First-principles data

| formula | symmetry | case | functional | remark | result | experimental value |
|---|---|---|---|---|---|---|
| CdZnS2 | Ima2 | -3% biaxial strain in the (100) plane | r²SCAN+rVV10 | - | hole mass (harmonic mean over directions) 0.428 m_e | - |
| Sn4S3Se2Te3 | Pm, no. 6 | uniaxial strain ∥ [010]: -2.4% | optB86b-vdW | doubtful: it includes the strain energy of another functional's geometry | energy relative to the unstrained cell 4.006 meV/atom | - |
| SnSiS4 | C2 | - | r²SCAN | doubtful | hole mass (harmonic mean over directions) 1.475 m_e | - |
| MoTi3Si8 | C222, no. 21 | (001) biaxial strain, ε = -0.5% | CHGNet 0.3.0 (machine-learned potential) | - | volume 14 Å³/atom | - |
| Al2PAs | R3m, no. 160 | -3.6% biaxial strain in (11-20), no Poisson relaxation | PBEsol | - | mean distance to the nearest neighbour 2.329 Å; shortest distance from As to its first shell of neighbours 2.370 Å; longest distance from As to its first shell of neighbours 2.388 Å | - |
| ZnLiP | F-43m, no. 216 | - | GW (G0W0 from PBE) | - | computed band gap 1.8 eV | band gap 2.04 eV (half-Heusler) |
| In2SeS | - | sheet, -2% biaxial strain in its plane | PBE | doubtful | ionization energy 6.3 eV | - |
| NiPtCoFe3 | P4mm, no. 99 | (001) biaxial strain, ε = -0.5% | PBEsol | - | density of states within about 0.2 eV of the Fermi level 0.971 states/eV per atom; spin polarisation near the Fermi level -62.78 %; largest spin moment on one atom 2.740 μB; energy relative to the unstrained cell 0.385 meV/atom; mean in-plane stress, positive in tension -0.817 GPa | - |
| GaB5N5As | P3m1, no. 156 | - | MACE-MPA-0 (machine-learned potential) | doubtful: it includes the strain energy of another functional's geometry | energy of formation -0.4 eV/atom | - |
| BeCd2Se2Te | P3m1 | - | PET-OMAD-S (machine-learned potential) | without LO-TO splitting | top optical phonon 506 cm-1 | - |
| Ga4As2N3Sb3 | Cm, no. 8 | - | PET-MAD-S 1.6 (machine-learned potential) | - | energy of formation 0.1 eV/atom | - |
| AlIn4BN6 | P3m1, no. 156 | - | HSE06@PBE | - | computed band gap 1.1 eV | - |
| Ge2Sn | P3m1, no. 156 | - | PBE | - | volume 28 Å³/atom | - |
| NbFe3Li3O8 | R-3m, no. 166 | uniaxial strain ∥ [0001]: +0.75% | PBE | - | volume 10 Å³/atom | - |
| Ga3Al2Sb4As | R3m | - | HSE06 | - | computed band gap 0.0 eV | - |
| TaNbCo6 | P4/mmm | - | LDA | - | volume 11 Å³/atom | - |
| Bi2Sn2Ni3 | Cm, no. 8 | - | LDA | without LO-TO splitting | top optical phonon 223 cm-1 | - |
| SiC | P-6m2, no. 187 | - | r²SCAN | - | density of states within about 0.2 eV of the Fermi level 0.270 states/eV per atom; mean Fermi velocity 11.41 10⁵ m/s | - |
| NiPtGeSi | Pm, no. 6 | (100) biaxial strain, ε = +3% | RPBE | - | density of states within about 0.2 eV of the Fermi level 0.310 states/eV per atom | - |
| GeSc2Se2Te2 | Imm2, no. 44 | (001) biaxial strain, ε = -1% | r²SCAN | - | computed band gap 0.4 eV | - |
| Al2ZnNiZr2 | C2/m, no. 12 | - | LDA | - | computed band gap 0.0 eV | - |
| Bi2Sb4Se6Te3 | - | freestanding sheet | HSE06@PBE | - | ionization energy 5.8 eV | - |
| Cu2Pt | C2/m, no. 12 | (001) biaxial strain, ε = +2% | LDA | - | volume 13 Å³/atom | - |
| NbMo2ReS8 | - | sheet, +1% biaxial strain in its plane | PBE | - | ionization energy 5.5 eV | - |
| CuMgCl4 | - | freestanding sheet | PBEsol | - | net moment 0.2 μB/atom | - |
| HfAl2SrO6 | R32, no. 155 | - | LDA | doubtful: it includes the strain energy of another functional's geometry | energy of formation -3.5 eV/atom | - |
| SiGe | P3m1 | at 4 GPa | LDA | - | hole mass (harmonic mean over directions) 0.191 m_e | - |
| LaGdO3 | P3m1, no. 156 | - | SevenNet-0 (machine-learned potential) | - | elastic constant C44 52.96 GPa; Poisson's ratio (Hill average) 0.387; longitudinal speed of sound in a polycrystal 4.597 km/s; transverse speed of sound in a polycrystal 1.975 km/s; elastic Debye temperature 266.2 K | - |
| Co3Cu | Cmmm, no. 65 | - | MACE-MPA-0 (machine-learned potential) | without LO-TO splitting | top optical phonon 266 cm-1 | - |
| TiHf2N3 | Immm, no. 71 | (001) biaxial strain, ε = -0.8% | PET-OMat-S (machine-learned potential) | - | volume 11 Å³/atom | - |
| Cd3SeTe2 | P3m1, no. 156 | ε = -3.6% along [0001], all other strain components zero | LDA | - | energy relative to the unstrained cell 10.59 meV/atom; uniaxial stress, positive in tension -2.872 GPa | - |
| Zn6S2Se3Te | P3m1, no. 156 | +1.5% [0001]/[1-100] shear strain | PBEsol | - | energy relative to the unstrained cell 0.372 meV/atom; shear stress 0.347 GPa | - |